At the optB88-vdW//rev-vdW-DF2 level, H adsorbed on the Al/Ni-terminated (110) surface of NiAl with 8.5 preadsorbed O atoms per nm² (supercell area of 0.94 nm²) (remark: the same calculation in rev-vdW-DF2 missed its lab check on clean surfaces) shows an E_form (ref. H2(g)) of 0.05 eV and a ΔE_ads relative to the clean surface (positive = weaker adsorption) of 0.30 eV.
At the optB88-vdW//rev-vdW-DF2 level, TiBr2 bound to the Si-terminated (210) face of TiSi (unit cell with b < c < a) (remark: the same calculation in rev-vdW-DF2 missed its lab check) shows a formation energy relative to Ti(s), HBr(g) and H2(g) of -4.22 eV.
At the rev-vdW-DF2 level, SiCl adsorbate on the silicon-terminated (112) face of tetragonal-phase WSi2 (remark: this method missed its lab check) shows a formation energy referenced to gas-phase SiH4, HCl and H2 of -1.12 eV.
According to optB88-vdW//rev-vdW-DF2, atomic carbon adsorbed on ruthenium (0001) with iodine preadsorbed at 5.9 atoms/nm² (supercell area of 1.02 nm²) (remark: the same calculation in rev-vdW-DF2 missed its lab check on clean surfaces) has a ΔEf [CH4(g)/H2(g) reference] of 1.81 eV and a ΔE_ads relative to the clean surface (positive = weaker adsorption) of 0.66 eV.
At the r2SCAN+rVV10//rev-vdW-DF2 level, Al(CH3CH(CH2)CH3)Cl adsorbed on Al/Rh-terminated RhAl(110) (remark: the same calculation in rev-vdW-DF2 missed its lab check) shows an E_f (vs. Al(s), CH4(g), HCl(g), H2(g)) of -0.23 eV.
According to rev-vdW-DF2, AlBrI3 adsorbed on Al/Sc-terminated Al3Sc(111) (remark: this method missed its lab check; some starts fell apart, so it may be short-lived) has an E_f (vs. Al(s), HBr(g), HI(g), H2(g)) of -6.22 eV.
At the optB88-vdW//rev-vdW-DF2 level, SiI2OC(CH3)(CHC(CH3)(O)) on an IrSi(011) surface with an outermost Si layer (Miller indices for b < a < c) (remark: the same calculation in rev-vdW-DF2 missed its lab check) shows a formation energy with gas-phase CH4, H2O, SiH4, HI and H2 molecules as reference of -0.22 eV.
At the rev-vdW-DF2 level, Al(N(CH3)2)3Cl adsorbed on Al/Ir-terminated IrAl(110) (remark: this method missed its lab check) shows an E_form (ref. Al(s), CH4(g), NH3(g), HCl(g), H2(g)) of 1.10 eV.
At the RPBE//rev-vdW-DF2 level, BH2 on the (0001) surface of cobalt (remark: the same calculation in rev-vdW-DF2 missed its lab check) shows a ΔEf [BH3(g)/H2(g) reference] of -1.23 eV.
At the r²SCAN level, a water molecule taken up intact or as two OH groups by amorphous InGaZnO4 formed by cooling at 270 kelvin per picosecond (at a site beside a void where it rests at charge 0 as two hydroxyls, with O bonded to Ga at 1.97 Å, In at 2.31 Å, In at 2.33 Å, and O bonded to Ga at 1.94 Å, In at 2.22 Å, Fermi level at the conduction band minimum, against water vapour) (remark: a learned potential made the glass; not checked against measurements, and a related check on crystals missed; without dispersion; one site in one model) shows an E_form, charge state 0 of -1.31 eV.
At the r²SCAN level, V_Ge near the interface of Si0.75Ge0.25 grown pseudomorphically on Si(001) (2.1 Å into the Si0.75Ge0.25 from interface 1, at a site bonded to 4 Si, Fermi level at the VBM of Si0.75Ge0.25, against Ge) (remark: one site in one model; a nearby site is lower; a lower state of another sort isn't counted; not checked against measurements) shows an E_form(q = +2) of 4.36 eV, an E_form(q = +1) of 4.09 eV, an E_form(q = 0) of 3.88 eV and an E_form(q = -1) of 4.14 eV.
According to RPBE//rev-vdW-DF2, the Mo2N(001) slab (β phase, Mo/N termination) with CCHCHCHCC adsorbed (remark: the same calculation in rev-vdW-DF2 missed its lab check) has a ΔEf [CH4(g)/H2(g) reference] of 7.77 eV.